Computed values

Within r²SCAN, MgAgSn (I4/mmm) (remark: doubtful) is found to have a density of states within about 0.2 eV of the Fermi level of 0.366 states/eV per atom.

The (10-10) surface of Mg3NiIn3Ge2 (P-62m) (18.8 Å film) was studied in r²SCAN, where its density of states within about 0.2 eV of the Fermi level equals 0.282 states/eV per atom.

Within r²SCAN, the (1 1 0) face of FePd8 (I4/mmm) (t_film = 11.6 Å) is found to have a density of states within about 0.2 eV of the Fermi level of 0.859 states/eV per atom, a spin polarisation near the Fermi level of -40.74 % and a largest spin moment on one atom of 3.633 μB.

The (1 0 0) face of CaCo2P2 (P4/nmm) (t_film = 11.5 Å) was studied in GGA-PBEsol, where its density of states within about 0.2 eV of the Fermi level equals 0.630 states/eV per atom.